First-principles data

We ran r²SCAN on the (100) surface of Mg2Sn2GeO8 [C2/m] (15.0 Å film) and found that its E_vac − E_CBM is 3.29 eV.
When Zr-site In (In_Zr) in monoclinic ZrTiTe4 [P2/m] (site fraction 1/4) is calculated with rVV10, the DOS near EF (about ±0.4 eV) is 0.493 states/eV per atom.
We ran WC on orthorhombic Zr3InC [Cmcm] and found that its DOS near EF (about ±0.4 eV) is 0.691 states/eV per atom.
We ran PBEsol+SOC on orthorhombic UTcC2 [Pnma] and found that its DOS near EF (about ±0.4 eV) is 1.151 states/eV per atom.
When Au substituting for Co in FeCoNiGa [I-4m2] (1 in 8) is calculated with GGA-PBEsol, the unit cell dimension a is 3.707 Å, the unit cell dimension c is 6.695 Å, the average bond length at the dopant site (12 nearest neighbors) is 2.613 Å and the change in average atomic volume is 2.362 %.
We ran r²SCAN on the (110) surface of Ru2NiGeSi2 [P4/mmm] (4.2 Å film) and found that its average nearest-neighbour interatomic distance is 2.429 Å, its geometric slab thickness excluding atomic radii is 2.313 Å and its closest atom–atom distance is 2.383 Å.
When Ru substituting for Ir (4-fold site) in Sr2MgIr3Sb4 [C222] (1 in 9) is calculated with PBEsol+DMFT, the max. long-lived d moment (PM state) is 0.412 μ_B and the largest instantaneous d-shell moment m_inst is 1.512 μ_B.
When monoclinic Mg2NiBr6 [C2/m] is calculated with HSE06+D3, the avg. interlayer spacing is 6.425 Å.